Computed values

compound, space group, system, functional, remark, result
ferroelectric t-PbZr₀.₅Ti₀.₅O₃(001) (P4mm) between (001)-oriented gold plates with no voltage across them, -, "17 cation planes thick, ending in PbO, ordered alloy, fcc Au strained to fit the film, abrupt single-domain model", LDA on r2SCAN+rVV10 geometries, the same calculation in HSE06 missed its lab check, n-type Schottky barrier with polarisation pointing away from the interface 1.88 eV; electron Schottky barrier height with polarization pointing toward the interface 0.78 eV; hole Schottky barrier height with polarization pointing away from the interface 0.48 eV; p-type Schottky barrier with polarisation pointing towards the interface 1.58 eV
argutite (GeO₂), -, "Cr_{Ge} center, charge +1, spin 1/2, about D2h symmetry, nucleus: Ge with 6 O at 1.87 to 1.96 Å, 3.46 Å from the atom with the most spin, mean of 4 alike", PBEsol on HSE06 geometries, the isotropic part lacks core polarization, isotropic component of the germanium-73 hyperfine tensor -4.82 MHz; anisotropic ⁷³Ge hyperfine coupling constant b (A∥ = a + 2b) -0.27 MHz
single Ti adatom on Ti(0001) with the in-plane lattice expanded by 3% in both directions, -, -, RPBE, the same calculation in r2SCAN+rVV10 missed its lab check on metal adatoms, "adatom adsorption energy, E_ads = E(slab+atom) − E(slab) − E(atom) -3.947 eV"
IrCl(CO)₃ adsorbed on the Ir(111) surface precovered with 6.8 × 10^14 Cl atoms/cm², -, supercell area of 1.03 nm², rev-vdW-DF2, -, shortest bond from adsorbate Ir to surface Ir 2.67 Å; shortest C–Ir bond length between adsorbate and surface 1.97 Å; shortest Cl–Ir bond length between adsorbate and surface 2.38 Å; longest Ir-C bond length in the adsorbate 2.11 Å; longest C-O bond length in the adsorbate 1.18 Å; d(Ir–Cl) in the adsorbate 2.48 Å
"isolated Sn atom adsorbed on diamond(111) capped by a full monolayer of H, one per top C atom", -, -, HSE06//r2SCAN+rVV10, the same calculation in r2SCAN+rVV10 missed its lab check on barriers, adatom migration barrier for hopping in the most favourable direction 0.024 eV
NiAl, Pm3̄m, "randomly placed Ge atoms on Al sites, 12% of Al sites, equivalent to 6.1 per 100 total lattice sites", r2SCAN on PBEsol geometries, -, estimated relative weight of Ni states in the Fermi-level PDOS 89 %; estimated relative weight of Al states in the Fermi-level PDOS 8 %; estimated relative weight of Ge states in the Fermi-level PDOS 3 %
alpha-Al₂O₃, R3̄c, "La_{Al}–Cuᵢ, charge 0, spin 1/2, about C1 symmetry, nucleus: La with 9 O at 2.15 to 2.95 Å, part of the defect, 2.78 Å from the atom with the most spin", r2SCAN on HSE06 geometries, hardly checked against measurements for such a metal; this charge is never the stable one; the isotropic part lacks core polarization, A_iso(¹³⁹La) 167 MHz; anisotropic HF constant b of ¹³⁹La (defined by A∥ = a + 2b) 18.1 MHz
interstitial N at the coincidence interface of C54 TiSi2(001) with N-terminated TiN(111), -, "solute coverage of one atom per 1.38 nm², surface unit cells matched 7:19, relative rotation 4.2°, -3.1% and -3.6% strain on TiN, a < b < c setting", DFT (PBEsol), "the same calculation in r2SCAN missed its lab check; an idealized interface, with no sites tried inside the TiN; may depend strongly on the coverage; the conductor would break within itself first; the fracture surfaces are metastable", "Δ(2γ_int) per solute atom in the Rice-Wang model, solute on the TiN fracture surface (negative = embrittling) 0.94 eV"
"hydroxylated monoclinic HfO2(-111), with 2.3 terminal OH and 2.3 bridging OH per nm²", -, "Cl atom (bonded to W; accepting an H bond from O; one of 2 alike) of intact adsorbed WCl6, coverage 0.76 per nm²", r2SCAN ΔSCF on r2SCAN+rVV10 geometries, "not checked against measurements; at best metastable, as a reacted form is lower; a bond of the surface opens", initial-state term of ΔEB(Cl 2p3/2) relative to Cl attached to W in WCl₆ gas -0.59 eV
BN, F4̄3m, Gd_{B} center, DD-RSH-CAM, not converged with the cell's size, "no-phonon line energy for electron trapping by the defect in charge state +1 5.75 eV; lattice reorganization energy λ (e⁻ capture, initial q = +1) 0.72 eV; mean phonon energy ħω for electron capture at q = +1 117 meV; classical CC-diagram barrier to nonradiative electron trapping by a defect of charge +1 8.84 eV; emission peak energy for radiative electron capture in charge state +1 5.04 eV; PL band width W(300 K) for electron capture by the +1 state 0.69 eV"
RuCl2(CO)3 adsorbed on Ru(0001) precovered with 15.7 Zn per nm², -, 1.59 nm² cell, rev-vdW-DF2, it may split as it lands, shortest Ru–Zn bond length between adsorbate and surface 2.75 Å; shortest Cl–Zn bond length between adsorbate and surface 2.39 Å; longest Ru-C bond length in the adsorbate 1.95 Å; longest C-O bond length in the adsorbate 1.16 Å; d(Ru–Cl) in the adsorbate 2.49 Å
Cu, Fm3̄m, "cleavage through a sheet of Ta on Cu sites in the (100) plane, tantalum sheet concentration 3.92/nm², equivalent to 1 in every 4 primitive planar cells, neutral supercell, split at an interlayer distance of 1.79 Å", PBEsol on rescaled r2SCAN geometries, the same calculation in r2SCAN missed its lab check, "change in relaxed cleavage energy per tantalum atom (energy of segregation from the crystal to the cleaved surface, negative means embrittlement) 0.53 eV; relative change in relaxed cleavage energy compared with the pristine crystal 9.1 %"